DFT results

* oxygen vacancy (V_O) in amorphous indium gallium zinc oxide with In:Ga:Zn = 4:1:1, 174-atom model no. 1: DD-PBE0 + transition-state theory with r²SCAN prefactors (remark: a learned potential made the glass; not checked against measurements; the highest saddle's energy is only estimated) activation energy of the defect's diffusivity (charge +2, 100 to 400 °C) 1.44 eV, log10 of the diffusivity's Arrhenius prefactor in cm²/s (charge +2, 100 to 400 °C) -1.1
* wurtzite AlN co-doped with Sr (12.5% of cation sites) and Sn (12.5% of cation sites), stress-free, Al36Sr6Sn6N48 SQS supercell, one configuration, monodomain: DFT (PBEsol) (remark: the same calculation in r2SCAN+rVV10 missed its lab check) piezoelectric constant d33 6.5 pm/V, piezoelectric constant d31 -3.0 pm/V, piezoelectric constant d15 -5.1 pm/V, piezoelectric constant d33,f of a clamped film (along c) 4.38 pm/V
* NbAs in I41md, freestanding (001) thin film (t = 1.77 nm), 12-atomic-layer slab, asymmetric termination, ordered H adsorption on the Nb-terminated top side at a coverage of 8.3 × 10¹⁴ atoms/cm²: DFT (r2SCAN) (remark: this method missed its lab check on elements' work functions; magnetic here, unlike the bulk, perhaps spuriously) work function (mean of the top and bottom faces) 5.21 eV
* one B-for-Si substitution 0.4 Å deep in NbSi2(10-12) with Si termination, B does not stay on-site when relaxed: r²SCAN+rVV10 on rescaled rev-vdW-DF2 geometries (remark: the same calculation in rev-vdW-DF2 missed its lab check on pure metals) substitution energy (B taken from gaseous BH3 minus 3/2 H2, Si returned to solid Si) -0.26 eV, segregation energy (from the like site 4.1 Å deep, negative if this site is favored) -1.00 eV
* H-covered Si(001)-2×1, strained by −1.5% in its plane, reaction Ge2H6(g) + H* → GeH3* + GeH4(g) (exchange with a surface group; the molecule's Ge atom gives one of its own H atoms to the leaving group, and takes the surface's) at a surface Si atom, 2.29 nm² cell: ωB97M-V//r²SCAN+rVV10 with a CCSD(T) cluster correction (remark: not checked against measurements) activation barrier (from the adsorbed state) 1.93 eV, transition-state energy (relative to the separated reactants) 1.49 eV, reverse barrier (from the adsorbed products) 1.86 eV, overall barrier (largest rise from any state to a later one, desorption included) 1.93 eV
* gaseous RuCl3(OH), name: trichloro(hydroxo)ruthenium: binary-encounter-Bethe (BEB) theory on Hartree-Fock orbitals with an ωB97M-V threshold (remark: not checked against measurements; Hartree-Fock's electronic state may differ from DFT's) total electron-impact ionization cross section at 10 eV 0.0271 Å², total electron-impact ionization cross section at 12 eV 0.270 Å², total electron-impact ionization cross section at 15 eV 1.42 Å², total electron-impact ionization cross section at 20 eV 4.64 Å², total electron-impact ionization cross section at 30 eV 9.34 Å², total electron-impact ionization cross section at 50 eV 13.5 Å²
* pristine GaAs (110) facet, C atom (in C6H18HfN3; bonded to 3 H and N; one of 6 alike) of the adsorbed product of the step Hf(NMe2)4 → Hf(NMe2)3* + NMe2*, adsorbed at an areal density of 0.74/nm²: PBEsol ΔSCF on r²SCAN+rVV10 geometries (remark: its lab check passed, but had no case like this; the product may have lower forms) core-level C 1s binding energy (from the vacuum level of the adsorbate-free surface, calibrated to one measured line) 290.55 eV
* the gas-phase dissociation TiF3(NMe2)⁻ → TiF3⁻ + NMe2: ωB97M-V//ωB97X-D3(BJ) (remark: not checked against measurements) dissociation energy at 0 K 3.19 eV
* the aqueous equilibrium [Cu(C3H2O4)(H2O)2]⁻ ⇌ [Cu(C3H2O4)(OH)]²⁻ + H2O + H⁺, ligand, in any protonation state: malonate: ωB97M-V/SMD//B3LYP-D4 with no outer waters and a literature proton hydration energy (remark: this method missed its lab check; the method's mean absolute error on like measurements is 4.1 log units) pKa at 25 °C 8.8, standard Gibbs energy of reaction at 25 °C 50.4 kJ/mol
* fluorine-passivated α-Al2O3(0001) with 15.3 fluorine atoms per nm², reaction Al(acac)2* + F* + Hacac(g) → Al(acac)3* + HF(g) at a top Al atom (originally bonded to 3 O and 3 F), simulation cell with a 1.37 nm² cross-section parallel to the surface: HSE06-D3(BJ)//r²SCAN+rVV10 (remark: not checked against measurements; a state may be metastable) reaction energy of the ligand's uptake 0.69 eV
* clean Cu(100) surface, surface Cu atom (bonded to 8 Cu; level with the surface's top heavy atom; one of 16 alike): r²SCAN on r²SCAN+rVV10 geometries Bader charge of Cu (ground state) -0.02 e, Bader charge of Cu (with the core hole, counting its charge) 0.43 e
* Al3Ni2 in P-3m1, Al vacancy defect: DFT (r2SCAN) (remark: this method missed its lab check on diffusion in compounds) effective formation energy (stoichiometric crystal at 300 °C) 3.02 eV
* amorphous In-Ga-Zn oxide (In:Ga:Zn = 3:1:2), Ga atom (bonded to 4 O and 1 H; to 4 O without the defect; 1.88 Å from the defect) at interstitial H (charge -1; as H on metal; nearest metals In at 1.7 Å, Ga at 1.9 Å, Zn at 2.9 Å, Ga at 3.0 Å and Ga at 3.2 Å): LAK on r²SCAN geometries (remark: such values missed their lab check; a learned potential made the glass; usually not the lowest form at this charge) quadrupole coupling C_Q of ⁷¹Ga 21.6 MHz
* polycrystalline fcc Ir BEOL interconnect line with a 1 nm non-conducting liner, trench twice as deep as wide, 295 K, diffuse walls, no grain boundaries: PBEsol + SOC + a Boltzmann-Landauer line model (remark: not checked against measurements; some of the line model's inputs missed their lab checks) resistance per length (12 nm wide trench) 326 Ω/μm
* methylated a-SiO2 slab modeling SiOCH, bearing 2.8 Si-CH3 groups and 1.4 OH groups per nm², reaction [CHO2]* + Ru(tmm)(CO)3 → [CHO2]Ru(tmm)(CO)2* + CO (Ru(tmm)(CO)3 = tricarbonyl(trimethylenemethane)ruthenium) at a full inhibitor layer of HCOOH (bound by HCOOH + OH* → CHO2* + H2O; 1.4 per nm²), at a gas pressure of 10 Pa, in a 1.45 nm² simulation cell: transition-state theory on HSE06-D3(BJ)//r²SCAN+rVV10 (remark: not checked against measurements; an unconfirmed saddle; one patch of a glass that a learned potential made; the slab may have a lower form; with estimated vibrations) log10 of the rate constant of the reaction from the adsorbed state in s⁻¹ (250 °C) -5.9
* a-Ga2O3, Ga atom (with a share of the trapped electrons; neighbours O at 1.92, 1.97, 2.00 and 2.10 Å; nearest metal Ga at 2.43 Å; 5.37 Å from the defect) at interstitial H (charge -1; as a hydroxyl; nearest metals Ga at 2.4 Å, Ga at 2.4 Å, Ga at 2.5 Å, Ga at 2.8 Å and Ga at 3.2 Å): DFT (r2SCAN) (remark: such values missed their lab check; a learned potential made the glass; metals trap two of the electrons, and in HSE06 such forms are almost never as stable as charge +1; includes a lasting rearrangement of the glass; the sign means little, as η is near 1) quadrupole coupling C_Q of ⁷¹Ga -21.4 MHz, field-gradient asymmetry η 0.98